NbIr$_2$Ge$_2$ (I4/mmm) was studied in PET-OMat-S (machine-learned potential), where its stiffness matrix element C11 equals 261.0 GPa, its stiffness matrix element C12 equals 144.3 GPa, its stiffness matrix element C13 equals 136.4 GPa, its stiffness matrix element C33 equals 301.4 GPa and its stiffness matrix element C44 equals -6.30 GPa.
Within PBEsol, TiGe$_2$ (I4/mmm) (remark: doubtful: the cell is unstable against strain in DFT) is found to have a stiffness matrix element C11 of 97.92 GPa, a stiffness matrix element C12 of 164.2 GPa, a stiffness matrix element C13 of 86.62 GPa, a stiffness matrix element C33 of 209.3 GPa and a stiffness matrix element C44 of 101.6 GPa.
TaMnNi$_2$O$_6$ (R3) was studied in SevenNet-l3i5 (machine-learned potential), where its stiffness matrix element C11 equals 207.1 GPa, its stiffness matrix element C12 equals 170.5 GPa, its stiffness matrix element C13 equals 113.8 GPa, its stiffness matrix element C33 equals 231.5 GPa and its stiffness matrix element C44 equals -21.56 GPa.
TaCd$_2$ScO$_6$ (P4/mmm) was studied in MACE-MPA-0 (machine-learned potential), where its stiffness matrix element C11 equals 319.8 GPa, its stiffness matrix element C12 equals 90.64 GPa, its stiffness matrix element C13 equals 97.49 GPa, its stiffness matrix element C33 equals 299.6 GPa and its stiffness matrix element C44 equals -254.9 GPa.
Within PBEsol, CsBrF$_2$ (P6$_3$/mmc) is found to have a stiffness matrix element C11 of 19.56 GPa, a stiffness matrix element C12 of 11.75 GPa, a stiffness matrix element C13 of 11.07 GPa, a stiffness matrix element C33 of 15.34 GPa and a stiffness matrix element C44 of -0.87 GPa.
Within MACE-MPA-0 (machine-learned potential), PtIrSr$_2$O$_6$ (P-3m1) is found to have a stiffness matrix element C11 of 136.3 GPa, a stiffness matrix element C12 of 59.08 GPa, a stiffness matrix element C13 of 46.89 GPa, a stiffness matrix element C33 of 166.3 GPa and a stiffness matrix element C44 of -22.10 GPa.
Within optB88-vdW, NiTa (Pm-3m) (remark: doubtful: the cell is unstable against strain in DFT) is found to have a stiffness matrix element C11 of 194.7 GPa, a stiffness matrix element C12 of 234.1 GPa and a stiffness matrix element C44 of 28.97 GPa.
Y2BiS2 (I4/mmm) was studied in r2SCAN (remark: doubtful: the cell is unstable against strain in DFT), where its stiffness matrix element C11 equals 46.11 GPa, its stiffness matrix element C12 equals 57.28 GPa, its stiffness matrix element C13 equals 22.91 GPa, its stiffness matrix element C33 equals 49.00 GPa and its stiffness matrix element C44 equals -10.95 GPa.
Within HISS, CrMgSi$_4$O$_{10}$ (P4/ncc) (remark: doubtful: the cell is unstable against strain in DFT) is found to have a stiffness matrix element C11 of 238.7 GPa, a stiffness matrix element C12 of 99.67 GPa, a stiffness matrix element C13 of 61.86 GPa, a stiffness matrix element C33 of 182.8 GPa and a stiffness matrix element C44 of -1.64 GPa.
TiPt (P2$_1$3) was studied in EAM (force field), where its stiffness matrix element C11 equals 78.43 GPa, its stiffness matrix element C12 equals 180.9 GPa and its stiffness matrix element C44 equals 8.80 GPa.
Within PET-OMat-S (machine-learned potential), Al$_5$Co (P4/mmm) (fixed AgAl$_5$ cell) is found to have a stiffness matrix element C11 of 94.69 GPa, a stiffness matrix element C12 of 42.74 GPa, a stiffness matrix element C13 of 35.27 GPa, a stiffness matrix element C33 of 73.76 GPa and a stiffness matrix element C44 of -6.34 GPa.
NaCl$_3$ (R-3m) was studied in vdW-DF-cx, where its stiffness matrix element C11 equals 15.46 GPa, its stiffness matrix element C12 equals 12.06 GPa, its stiffness matrix element C13 equals 16.22 GPa, its stiffness matrix element C33 equals 59.72 GPa and its stiffness matrix element C44 equals -0.09 GPa.